DFT results

compound  case  functional  remark  result
the gas-phase dissociative electron attachment e⁻ + CF3OCHF2 → CF3OCF2⁻ + H  parent molecule: difluoromethyl trifluoromethyl ether  CCSD(T)//ωB97X-D3(BJ)  not checked against measurements  thermochemical threshold energy at 0 K 2.21 eV
parallel-stacked BN bilayer with the top-layer anions directly above the bottom-layer cations  biaxially strained by +2%, stacking written from the bottom layer up, anion sites capitalized  DFT (LDA)  not checked against measurements  interlayer spacing between the facing atomic planes 3.218 Å; electrostatic potential step (vacuum above minus below) 168.8 mV; interlayer shear mode of rigid layers 38.5 cm-1; interlayer breathing mode of rigid layers 82.4 cm-1; mean electrostatic potential at the upper layer's atoms minus the lower's 164.1 mV
amorphous SiO₂ with 4.1×10¹⁴ OH/cm²  bis(acetylacetonato)dicarbonylruthenium adsorbed on a full inhibitor layer of (dimethylamino)trimethylsilane (bound by SiMe3(NMe2) + H* → SiC3H9* + C2H7N; 2.8 per nm²), less one molecule per cell,, in-plane cell area 1.45 nm²  transition-state theory on ωB97M-V//r2SCAN+rVV10  not checked against measurements; crowded by its periodic images; one patch of a glass that a learned potential made; the slab has a lower form; with estimated vibrations  Arrhenius activation energy of molecular desorption (250 °C) 0.73 eV; log10 of the rate constant of molecular desorption in s⁻¹ (150 °C) 10.0; log10 of the rate constant of molecular desorption in s⁻¹ (250 °C) 11.7; log10 of the rate constant of molecular desorption in s⁻¹ (350 °C) 12.8
non-crystalline LaAlO₃  reaction La-O + NH3 → La-NH2 + H-O of one molecule with one La-O bond, search over bonds of this kind, lowest result  r2SCAN+rVV10  this method missed its lab check on reaction energies; a learned potential made the glass; the search is unsure in glasses with a metal; the attacked bond doesn't fully break  reaction energy (from the free gas and the empty glass, negative if favourable) -0.80 eV
Mg substituting for Si at the (112)[1-10] symmetric tilt grain boundary in C11b MoSi2  1.22 solute atoms per nm²  PBEsol + Landauer transport  the same calculation in r2SCAN missed its lab check on pure metals' clean boundaries; the functionals differ widely on the added resistance; may not be converged; sensitive to the cell, as the crystal has few channels  specific resistance added to the clean boundary's 0.4 fΩ m²; specific resistance 14.2 fΩ m²; mean electron reflection probability 67.1 %; Landauer conductance per area 0.04741 ×10¹⁵ S/m²
amorphous InGaZnO₄ (a-InGaZnO₄)  O atom (bonded to 1 Ga and 3 Zn; 3.97 Å from the defect) at interstitial H (charge +1; as a hydroxyl; nearest metals Zn at 2.4 Å, Zn at 2.5 Å, Zn at 2.5 Å, In at 2.7 Å and Ga at 2.9 Å)  LAK on r2SCAN geometries  such values missed their lab check; a learned potential made the glass  quadrupole coupling C_Q of ¹⁷O -2.32 MHz
H-transfer step from adsorbed NH₂NH to the W(110) surface, NH₂NH* → NHNH* + H*  -  harmonic transition-state theory on rev-vdW-DF2  this method missed its lab check on barriers  log10 of the forward rate constant in s⁻¹ (200 °C) 4.8; log10 of the forward rate constant in s⁻¹ (300 °C) 6.4; log10 of the forward rate constant in s⁻¹ (400 °C) 7.5; log10 of the backward rate constant in s⁻¹ (300 °C, per site at unit coverages) -2.4
dissociation of adsorbed CH₃ into CH₂* and H* on Si-terminated NiSi₂(111)  -  r2SCAN+rVV10//rev-vdW-DF2  not checked against measurements  reaction energy (each species adsorbed separately) 1.08 eV